## C8H9IO2 [#36]
r2SCAN+rVV10 results
gap slope with pressure: -164 meV/GPa
calculated gap slope with log volume: 1.83 eV
calculated least direct gap slope with log volume: 1.31 eV
hydrostatic bulk modulus: 11.2 GPa

## C12H10N4O2 [#15]
r2SCAN+rVV10 results
energy above hull: 240 meV/atom
cohesive energy: 5.15 eV/atom
density: 1.56 g/cm³

## K2ThSeS2 [#12]
r2SCAN+rVV10 shifted to the HSE06 gap results
refractive index at long wavelengths: 2.12
electronic permittivity: 4.51
refractive index at 589 nm: 2.22
birefringence at long wavelengths: 0.087
birefringence at 589 nm: 0.111
Abbe number: 15

## Y2CuAuAl6 [#99]
DFT (r2SCAN) results
reflectance (450 nm): 56 %
reflectance (550 nm): 58 %
reflectance (633 nm): 59 %
reflectance (650 nm): 59 %